Task: estimate the DFT-HSE06 result for TlMnUS3 in Cmcm.
Answer: calculated band gap 0.10 eV

Q: What does r2SCAN+rVV10 give for SnU3Rb4S12 in Im-3m?
A: The energy above hull is 84 meV/atom, the cohesive energy is 4.44 eV/atom, the density is 4.73 g/cm³ and the formation energy with spin-orbit coupling is -1.374 eV/atom.